crystal & space group & case & method & remark & result \\
\hline
amorphous In-Ga-Zn oxide (In:Ga:Zn = 1:1:4) & - & H atom (neighbours Zn at 1.60 Å (which has 3 O), Zn at 1.89 Å (4 O); nearest O at 2.78 and 2.78 Å) at an O vacancy holding one H (charge 0; as H on metal; the missing O was bonded to 1 Ga and 2 Zn; nearest metals Zn at 1.7 Å, Ga at 1.8 Å, Zn at 2.1 Å, Zn at 3.1 Å and Zn at 3.2 Å) & r2SCAN & not checked against measurements; a learned potential made the glass; it may ionize in a larger cell; this form is never the stable one in HSE06 & one-third of the trace of the ¹H hyperfine tensor 150 MHz; ¹H HFCC (smallest-magnitude principal component) 147 MHz; principal hyperfine parameter A$_{ii}$ of ¹H (second largest in magnitude) 148 MHz; principal hyperfine parameter A$_{ii}$ of ¹H (largest in magnitude) 155 MHz \\
a-In$_{2}$O$_{3}$ & - & O atom (of those within 4 Å) whose 1s level changes most at an O vacancy (charge +2) & r2SCAN with half a core hole & such values missed their lab check; a learned potential made the glass; some sites aren't minima in HSE06; some sites include a lasting rearrangement of the glass & mean of 29 site-resolved O K-edge NEXAFS onsets (threshold of 0.25 Mb, spectra broadened by 1 eV and calibrated to the experimental peak of ZnO) 531.05 eV; minimum O K-edge absorption onset over 29 sites (cross-section threshold 0.25 Mb, 1 eV broadening, calibrated to the measured ZnO peak) 530.34 eV; onset energy E$_{onset}$ of the O K absorption edge at 0.25 Mb (largest of 29 site values, 1 eV broadening, calibrated against the measured ZnO peak) 531.99 eV; 1σ scatter of the O K-edge XAS onset over 29 sites 0.40 eV; mean O K-edge absorption onset over the 17 sites bonded to 3 In (cross-section threshold 0.25 Mb, 1 eV broadening, calibrated to the measured ZnO peak) 530.99 eV; mean O K-edge absorption onset over the 11 sites bonded to 4 In (cross-section threshold 0.25 Mb, 1 eV broadening, calibrated to the measured ZnO peak) 531.11 eV \\
gaseous Ta(NtBu)(NEtMe) & - & name: (tert-butylimido)(ethylmethylamido)tantalum & G0W0@ωB97X-D3(BJ)//ωB97X-D3(BJ) & not checked against measurements & binding energy of occupied level 13 counted down from the HOMO, degenerate levels counted once 15.1 eV; binding energy of occupied level 14 counted down from the HOMO, degenerate levels counted once 15.4 eV; binding energy of occupied level 15 counted down from the HOMO, degenerate levels counted once 16.1 eV; binding energy of occupied level 16 counted down from the HOMO, degenerate levels counted once 16.5 eV; binding energy of occupied level 17 counted down from the HOMO, degenerate levels counted once 17.4 eV; binding energy of occupied level 18 counted down from the HOMO, degenerate levels counted once 19.6 eV \\
reaction Ir(EtCp)(cod)* → Ir(cyclo[C(CH2CH2)CHCHCHCH])(cod)* + H* on Ir(100) & - & cod: 1,5-cyclooctadiene & rev-vdW-DF2 & this method missed its lab check & reaction barrier measured from the adsorbed reactant 0.52 eV; transition-state energy referenced to the vapour-phase reactant -1.29 eV \\
alpha-Al$_{2}$O$_{3}$ & - & Y$_{Al}$-C$_{Al}$ associate, q = -1 & r2SCAN & such values missed their lab check & initial-state chemical shift of the oxygen 1s binding energy for one atom 4.3 Å from the centre of the defect, referenced to the perfect lattice -0.94 eV \\
vanadium on Mo's site beside O on Te's site in free-standing monolayer 2H-MoTe2 & - & - & r2SCAN+rVV10 & the carrier is lower when delocalised; such values missed their lab check & (+/0) thermodynamic transition level above the valence band edge -0.26 eV; (+/0) thermodynamic transition level below the conduction band edge 1.44 eV; defect level ε(+1/0) with respect to the vacuum level -5.34 eV \\
breaking of the In-O bond in a cluster model of In$_{2}$O$_{3}$, In(OH)$_{2}$(H$_{2}$O)-OIn(OH)$_{2}$(H$_{2}$O), on reaction with Cl⁻ in the aqueous phase & - & 3 additional explicit waters, etchant concentration 1 mol/L, via initial coordination of the entering group to the metal & ωB97M-V/C-PCM//B3LYP-D4 & this method missed its lab check; the metal has fewer neighbors than in many solids, so may react far more easily than its film; the metal may hold too few waters; ωB97M-V's barriers on metals are below measured ones; forms with a further bridge, which can be much lower, were left out & effective activation Gibbs energy at 25 °C (maximum rise above the lowest preceding minimum, reactants included) 41.2 kJ mol⁻¹; log10 k (Eyring, per bond, k in s⁻¹, 25 °C, 1 M etchant) 5.6 \\
anatase TiO$_{2}$ & - & Zn$_{Ti}$ defect, charge -1, spin 1/2, about C2v symmetry, nucleus: Zn with 6 O at 2.01 to 2.21 Å, part of the defect, 2.21 Å from the atom with the most spin & DD-PBE0 on HSE06 geometries & this charge is never the stable one; the isotropic part lacks core polarization & isotropic hyperfine coupling constant of ⁶⁷Zn -6.10 MHz; axial hyperfine parameter b(⁶⁷Zn) (where A∥ = a + 2b) -0.64 MHz \\
SrF2(111) & - & reaction Sr(NH2)* + F* → Sr vacancy + SrF(NH2)(g) at a top Sr atom (originally bonded to 7 F), 1.29 nm² cell & r2SCAN+rVV10 & not checked against measurements & E$_{des}$ of the etch product 6.44 eV \\
hydroxylated m-HfO$_{2}$($\bar{1}$11) with 2.3 terminal and 2.3 bridging OH per nm² & - & reaction OH* + H2O2 → OOH* + H2O (surface group's replacement), 1.31 nm² supercell & HSE06-D3(BJ)//r2SCAN+rVV10 & not checked against measurements; the reference surface relaxed to a lower form; the surface rearranged as it relaxed & final-state energy with the by-product desorbed, referenced to the isolated reactants -0.13 eV; energy of reaction ΔE$_{r}$ at the most favourable site studied (reactants and products both separated) -0.30 eV; ΔE (separated reactants → adsorbed products, before desorption) -1.20 eV; desorption energy of the gas-phase product 1.07 eV \\
Cu & Fm-3m & cleavage through a sheet of Ta on Cu sites in the (100) plane, 3.92 Ta per nm² or 1 per 4 primitive cells of the plane, neutral cell, cut between atomic planes 1.79 Å apart, with Ta on the relaxed surface after cleaving & r2SCAN & - & net Bader charge of tantalum 0.98 e; shortest Ta-Cu interatomic distance 2.543 Å; signed perpendicular distance Δz of Ta above the outermost atom of the host 0.16 Å \\
SiO$_{2}$ on Si$_{0.75}$Ge$_{0.25}$(001) with the in-plane lattice parameter of the Si$_{0.75}$Ge$_{0.25}$ fixed to that of Si & - & Si dangling bond (backed by two Si and one Ge, a model of the Pb1 centre) near the interface, 1.0 Å into the Si0.75Ge0.25 from interface 1, total charge 0, reaction: Si• + H2S → Si-SH + H & HSE06 + transition-state theory with a kT/h prefactor & one path at one site in one model; the bonds that change differ from those named; an end point may not be fully relaxed; not checked against measurements & lg(k$_{f}$/s⁻¹), ZPE-corrected, at 125 °C -5.2; lg(k$_{f}$/s⁻¹), ZPE-corrected, at 400 °C 2.4; log10 of the backward rate constant in s⁻¹, including ZPE correction, at 125 °C 11.0; log10 of the backward rate constant in s⁻¹, including ZPE correction, at 400 °C 12.0 \\
4H-SiC(0001) with one OH on every top-layer Si atom & - & ordered monolayer of the silanetriol C10H7F17O3Si (O-H* + R-Si(OH)3 → O-Si(OH)2R* + H2O, R = 1H,1H,2H,2H-perfluorodecyl) & r2SCAN+rVV10 on rev-vdW-DF2 geometries & this kind of calculation missed its lab check; on the hexagonally stacked one of this polytype's two terraces; the silanes aren't cross-linked; at one density or more, the reference surface relaxed to a lower form & surface density that minimises the energy per adsorbed molecule (2.44, 3.05 and 3.49 compared) 2.44 molecules/nm² \\
clean CoSi$_{2}$(111) surface with Si–Co–Si trilayer termination & - & I atom (bonded to Ti) of intact adsorbed TiI4, coverage 0.91 × 10¹⁴ cm⁻² & RPBE ΔSCF on r2SCAN+rVV10 geometries & its lab check passed, but had no case like this; partly dissociated, with a bond stretched by over 18%; at best metastable, as a reacted form is lower & E$_{B}$(I 3d5/2) (E$_{F}$ = 0, calibrated to one experimental line) 619.14 eV \\
Si–Si oxidation by HO$_{2}$⁻(aq) in silicon modeled as the SiF$_{3}$-SiH$_{2}$F cluster & - & stepwise oxidative pathway, 1 M etchant, 3 added explicit waters & ωB97M-V/C-PCM//B3LYP-D4 & this method missed its lab check & ΔG$_{PC}$ relative to isolated reactants (T = 25 °C) -663.3 kJ mol⁻¹ \\
In-doped α-Ga$_{2}$O$_{3}$ (R-3c) with 6.25% of the Ga sites substituted (2.6×10²¹ cm⁻³) & - & neutral dopants arranged periodically, fixed undoped r2SCAN cell, without spin-orbit interaction & HSE06 on r2SCAN geometries & not checked against measurements & doping-induced valence band edge shift (aligned at the host cores) -0.014 eV; VBM spectral weight 97 %; In character at the top of the valence band 2.2 %; ΔE$_{C}$ on doping (host-core aligned) 0.007 eV; remaining spectral weight at the bottom of the conduction band 99 %; CBM weight on In 5.1 % \\
gaseous In(C5Me5) & - & name: (pentamethylcyclopentadienyl)indium & G0W0@ωB97X-D3(BJ)//ωB97X-D3(BJ) & not checked against measurements & binding energy of occupied level 2 counted down from the HOMO, degenerate levels counted once 8.4 eV; binding energy of occupied level 3 counted down from the HOMO, degenerate levels counted once 11.4 eV; binding energy of occupied level 4 counted down from the HOMO, degenerate levels counted once 12.3 eV; binding energy of occupied level 5 counted down from the HOMO, degenerate levels counted once 12.3 eV; binding energy of occupied level 6 counted down from the HOMO, degenerate levels counted once 13.2 eV; binding energy of occupied level 7 counted down from the HOMO, degenerate levels counted once 13.8 eV \\
amorphous indium gallium zinc oxide with an atomic ratio of In:Ga:Zn = 3:1:1 & - & Ga atom (bonded to 4 O; 2.52 Å from the defect) at interstitial H (charge -1; as a hydroxyl; nearest metals Ga at 2.5 Å, In at 2.7 Å, Ga at 2.7 Å, In at 2.9 Å and Ga at 3.1 Å) & LAK on r2SCAN geometries & such values missed their lab check; a learned potential made the glass; it may ionize in a larger cell; metals trap two of the electrons, and in HSE06 such forms are almost never as stable as charge +1; includes a lasting rearrangement of the glass & ⁷¹Ga quadrupole coupling constant (C_Q) -7.3 MHz \\
reaction Ti(CH3)2Cp2* + H* → Ti(CH3)Cp2* + CH4* on Si/Ti-terminated Ti5Si3(0001) & - & - & rev-vdW-DF2 & this method missed its lab check; the program warned about an electronic state & E$_{act}$ vs. separately adsorbed reactants 2.34 eV \\
aqueous cleavage of the Si-Ge bond of SiH-Ge at a corner of a ten-atom cage cut from silicon and capped with H, as on a (111) face, with Si elsewhere (a cluster model of SiGe) by HF2⁻ & - & with 3 extra explicit water molecules and 1 M etchant, via an associative route & PBE0-D3(BJ)/SMD//B3LYP-D4 & this method missed its lab check; no saddle was found, so a constrained structure stands in for it & ΔG(isolated reactants → transition state 2) for cleavage of the Si–Ge bond at 25 °C 100.2 kJ mol⁻¹ \\
aqueous conversion of [NiCl4(H2O)2]⁻ (octahedral, doublet) to [NiCl4(H2O)]⁻ (square pyramidal, doublet) & - & liquid water as the balancing species & ωB97M-V/SMD//B3LYP-D4 with no outer waters & not checked against measurements & standard Gibbs energy change at 25 °C -0.1 kJ mol⁻¹ \\
beta-Si$_{3}$N$_{4}$ & - & Si$_{N}$-Mg$_{Si}$ associate, charge 0, spin 1/2, on the N site with 3 Si at a mean 1.73 Å, about Cs symmetry, nucleus: N with 3 Si at 1.72 to 1.74 Å, 3.68 Å from the atom with the most spin, mean of 2 alike & HSE06 & - & smallest-magnitude principal value of the ¹⁴N hyperfine tensor 7.99 MHz; ¹⁴N HFC principal value A$_{ii}$ (second largest in magnitude) 8.17 MHz; largest-magnitude principal value of the ¹⁴N hyperfine tensor 11.3 MHz; core-polarization correction to the ¹⁴N Fermi-contact hyperfine coupling -0.71 MHz \\
amorphous indium-zinc oxide (1:3 In:Zn) & - & Zn atom (bonded to 4 O; 3.68 Å from the defect) at an O vacancy (charge +2; the missing O was bonded to 2 In and 2 Zn; nearest metals In at 2.4 Å, In at 2.5 Å, Zn at 2.5 Å, Zn at 2.9 Å and Zn at 2.9 Å) & r2SCAN & not checked against measurements; a learned potential made the glass; without the cell's charged background, about 0.2 eV higher per unit of positive charge; with the core hole its sign may differ & Zn 1s BE shift (initial state only) vs. mean Zn BE of the defect-free film -0.22 eV; initial-state contribution to the Zn 1s binding energy shift, referenced to the same atom with no defect present -0.02 eV \\
unsupported 6-cation-layer Hf$_{0.5}$Zr$_{0.5}$O$_{2}$ ($\bar{1}$11) slab cleaved from the monoclinic P21/c phase & - & Hf and Zr in alternate planes, with 2 H2O taken up on each face, doped with 1 Ti for Hf per 44 Å² cell, dopants in the outermost cation layer at the face with the higher vacuum level before doping & r2SCAN+rVV10 & not checked against measurements & average effective coordination number (ECN) of titanium atoms 4.7; mean distance from Ti to its bonded neighbours 1.949 Å; mean Ti Bader charge 2.32 e; mean Δ(bond vector) far from dopants 0.00 Å \\
thermal-mode ALD of Mo$_{5}$Si$_{3}$, step 1 MoI$_{4}$, step 2 Si$_{2}$H$_{6}$, on the Si-terminated Mo$_{5}$Si$_{3}$(110) growth surface & - & doses: 10 Pa for 2 s then 100 Pa for 10 s, with 5 s purges & a mean-field microkinetic model on optB88-vdW//rev-vdW-DF2 (worse than guessing on published processes) & this model missed its lab check; growth from the precursor alone may be false; some by-products' volatility is assumed; self-limited growth, off the film's composition & net Mo GPC at 400 °C 3.4 atoms/nm²; net Si GPC at 400 °C 6.7 atoms/nm² \\
monoclinic ZrO2 & P21/c & Ni on Zr's site, charge -1, spin 1/2, about C1 symmetry & DD-PBE0 on HSE06 geometries & - & total net spin on nickel atoms 0.98 electrons; total net spin on oxygen atoms 0.01 electrons; total net spin on zirconium atoms 0.02 electrons \\
Al$_{3}$Sc & Pm$\bar{3}$m & randomly located fluorine interstitial defects (F_i), 5.8 defects per 100 lattice sites & PBEsol & the interstitials may not be on their most stable site & d$_{min}$(F–F) 2.25 Å; shortest F–Sc distance 2.21 Å; shortest F–Al distance 1.83 Å; d$_{min}$(Sc–Sc) 3.98 Å; shortest Sc–Al distance 2.68 Å; d$_{min}$(Al–Al) 2.60 Å \\
gaseous MgMe2 & - & name: dimethylmagnesium & binary-encounter-Bethe (BEB) theory on G0W0 levels//ωB97X-D3(BJ) & this method missed its lab check & σ$_{max}$ (total electron-impact ionization) 10.2 Å² \\
amorphous InGaZnO4 of low density (5.53 g/cm³) & - & Zn atom (bonded to 4 O; 3.24 Å from the defect) at an O vacancy with one H 3.2 Å away (charge -1; as H on metal; the missing O was bonded to 3 In and 1 Ga; the metals nearest to the vacant site are Zn at 1.4 Å, In at 1.8 Å, In at 2.3 Å, Ga at 3.0 Å and Ga at 3.5 Å) & LAK on r2SCAN geometries & such values missed their lab check; a learned potential made the glass; metals trap two of the electrons, and in HSE06 such forms are almost never as stable as charge +1; includes a lasting rearrangement of the glass & ⁶⁷Zn quadrupole coupling constant (C_Q) -22.2 MHz \\
rutile SnO$_{2}$ & P4$_{2}$/mnm & P$_{O}$ defect & HSE06 & this charge state isn't settled & shortest P–O separation, defect charge +7 1.53 Å; displacement of P from the lattice site in charge state +7 1.81 Å \\
amorphous indium gallium zinc oxide with an atomic ratio of In:Ga:Zn = 5:1:3 & - & O atom (bonded to 1 Ga and 3 Zn; 3.58 Å from the defect) at interstitial H (charge -1; as H on metal; nearest metals Zn at 1.7 Å, In at 1.9 Å, In at 2.7 Å, In at 3.3 Å and Ga at 3.3 Å) & HSE06 on r2SCAN geometries & such values missed their lab check; a learned potential made the glass; usually not the lowest form at this charge; the sign means little, as η is near 1 & NQCC C_Q for ¹⁷O 2.89 MHz \\
interstitial atom of Fe sitting inside the free-standing InSe monolayer & - & - & r2SCAN+rVV10 with spin–orbit coupling & the same atoms are lower as another defect; its charges may be different centres; such values missed their lab check & (+/0) thermodynamic transition level above the valence band edge 1.02 eV; (+/0) thermodynamic transition level below the conduction band edge 1.02 eV; defect level ε(+1/0) with respect to the vacuum level -5.22 eV; (0/-) thermodynamic transition level above the valence band edge 2.63 eV; (0/-) thermodynamic transition level below the conduction band edge -0.59 eV; defect level ε(0/-1) with respect to the vacuum level -3.61 eV \\